polar orthorhombic (Pca21) ZrO2 with Lu on 6.25% of the cation sites and compensating vacancies on 1.56% of the O sites, (001) film at -2% biaxial strain, one quasi-random Zr30Lu2O63 cell, lowest unconstrained path found for polarization reversal in 32 formula units / HSE06 on r2SCAN+rVV10 geometries / calculated electronic band gap (at the transition state) 5.35 eV